Calculated properties

MACE-MPA-0 (machine-learned potential) gives Hg2CdTe3 (P3m1) (on the lattice of Hg2ZnTe3) a Voigt–Reuss–Hill shear modulus of 11.84 GPa, a VRH Young's modulus of 32.78 GPa, an elastic modulus C11 of 68.61 GPa, an elastic modulus C12 of 39.32 GPa, an elastic modulus C13 of 34.22 GPa and an elastic modulus C33 of 72.17 GPa.
PET-MAD-S 1.6 (machine-learned potential) gives Hf2Sn2SeS7 (P1) (+1.5% biaxial strain in the (001) plane) a volume per atom of 21.3 Å³ per atom.
HSE06@PBE predicts that SnMgO₂ (P4mm, No. 99) has a computed lowest direct bandgap of 2.274 eV.
vdW-DF-cx predicts that Cu3Ni2 (P4/mmm) has a volume per atom of 11.0 Å³ per atom.
GGA-PBE predicts that Hf₃N₂O₃ (Cmc2₁, No. 36) has a formation energy of -2.60 eV atom⁻¹.
PBE+D3 predicts that GaAlN2 (Cm) (Cm order with 56% unlike pairs) (remark: doubtful: it includes the strain energy of another functional's geometry) has a formation energy of -1.02 eV atom⁻¹.
optB88-vdW gives Sn₂CuAu (Imm2, No. 44) ([010] axis strained uniaxially by -1.5%) a volume per atom of 22.0 Å³ per atom.
RPBE predicts that AlMn₂Y₂Sb (Amm2, No. 38) has a DOS within ~0.2 eV of E_F of 1.156 states/eV per atom, an electron spin polarization in an energy window around E_F of -28.21 % and a largest atomic spin magnetic moment of 3.232 μB.